Ru [P63/mmc], fully relaxed (11-22)[-1-123] shear deformation | DFT (r2SCAN) (remark: not checked against measurements; approximate; only a few wavevectors were tested) | true stress at the first instability (by a soft phonon) 16.2 GPa | engineering shear strain at the first instability 7.6 %
TaAl3 [I4/mmm], D0₂₂ lattice under equibiaxial tension in (100), out-of-plane stress relaxed | DFT (r2SCAN) (remark: not checked against measurements; approximate; only a few wavevectors were tested) | true stress at the first instability (by a soft phonon) 15.9 GPa | engineering biaxial strain at the first instability 8.3 %